Computed values

compound  case  method  remark  transition-state energy relative to the adsorbed state [eV]  TS energy vs. separated reactants [eV]  Ea,rev (from adsorbed products) [eV]  effective energy barrier including the desorption step (largest climb from any state to any later state) [eV]
SiO2(101) surface (α-cristobalite) bearing 4.9 OH/nm² as single silanols  reaction O-MoCl4* + BEt3 → O-MoEtCl3* + BEt2Cl (ligand swap with a co-reactant; following O-H* + MoCl5 → O-MoCl4* + HCl; the grafted Mo is bonded to one O of the surface), 1.63 nm² supercell  r2SCAN+rVV10  not checked against measurements  0.62  0.19  0.58  0.62